1. (101)-oriented alpha-cristobalite SiO$_{2}$ with 4.9 Q3 Si-OH surface sites per nm², band of the symmetric N-C stretch of CH3 bonded to N (3 modes per cell) at the reacting site after the step La-O-H* + Hf(NMe2)4 → La-O-Hf(NMe2)3* + HNMe2 (earlier: LaCp3 binds at O-H and loses Cp as CpH, then H2O replaces the grafted group's Cp with OH, releasing CpH (twice)), A$_{cell}$ = 1.6 nm²: DFT (PBEsol) (remark: another conformer than in r2SCAN+rVV10; other bonds also changed, which the equation doesn't show; the product may have lower forms) mean length of the stretching bonds 1.450 Å